Computed values

* Zr5Si4 [P63/mcm, #193], neutral Zr monovacancy (7-fold site), 36-atom supercell, Si-rich conditions: HSE (remark: doubtful: it includes the strain energy of another functional's geometry) E_f 2.62 eV
* LaScAl2 [Fm-3m, #225], neutral antisite Sc on the La sublattice, 64-site supercell, all Δμ = 0 relative to the elemental phases: r²SCAN+SOC E_f -0.02 eV
* W2MoReS8 [Imm2], neutral Mo-on-W antisite, 24-atom cell, from the pure elements: r²SCAN+rVV10 E_f -0.25 eV
* YbCu2 [P63/mmc, #194], neutral Yb monovacancy, 36-atom supercell, Yb-rich conditions: PET-OMat-S (machine-learned potential) E_f 1.23 eV